{"formula": "In3Te4", "sg": "R-3m", "case": "Sb substituting for In (site 1 of 2), 1 in 12", "xc": "r2SCAN+rVV10", "a-axis length [Å]": 4.287, "c [Å]": 41.03, "avg. dopant–NN distance (6 neighbors) [Å]": 3.056, "relative change in volume per atom [%]": 0.558}
{"formula": "rhombohedral Mg4AuZn3 intermetallic", "sg": "R-3m, No. 166", "xc": "r2SCAN", "a-axis length [Å]": 4.612, "c [Å]": 22.56}
{"formula": "L12 Au3Cu", "case": "Cd_Au, 1 in 24", "xc": "r2SCAN", "a-axis length [Å]": 4.018, "avg. dopant–NN distance (12 neighbors) [Å]": 2.853, "relative change in volume per atom [%]": 0.454}
{"formula": "tetragonal Ag5Al3 intermetallic", "sg": "I4mm, No. 107", "case": "Li_Ag (site 2 of 4), 5% Li", "xc": "r2SCAN", "a-axis length [Å]": 4.068, "c [Å]": 15.95, "avg. dopant–NN distance (12 neighbors) [Å]": 2.814, "relative change in volume per atom [%]": -0.372}
{"formula": "wurtz-stannite Ag2CdSiS4", "case": "Hf_Cd, 1 in 4", "xc": "r2SCAN", "a-axis length [Å]": 7.717, "lattice parameter b [Å]": 7.000, "c [Å]": 6.602, "avg. dopant–NN distance (4 neighbors) [Å]": 2.454, "relative change in volume per atom [%]": 0.199}
{"formula": "triclinic MoSCl3", "sg": "P-1, No. 2", "xc": "r2SCAN+D3(BJ)", "a-axis length [Å]": 6.407, "lattice parameter b [Å]": 8.780, "c [Å]": 9.590}
{"formula": "CoPt2Ni intermetallic", "case": "(100) film, about 9 Å thick ({110} on the underlying tetragonal axes)", "xc": "PBEsol", "a-axis length [Å]": 3.773, "lattice parameter b [Å]": 7.251, "average nearest-neighbor distance [Å]": 2.567, "distance between the outermost atomic planes [Å]": 7.509}
{"formula": "orthorhombic lead oxide Pb3O4", "sg": "Pbam, No. 55", "case": "In_Pb (site 1 of 2), 1 in 12", "xc": "r2SCAN", "remark": "doubtful", "a-axis length [Å]": 6.803, "lattice parameter b [Å]": 9.932}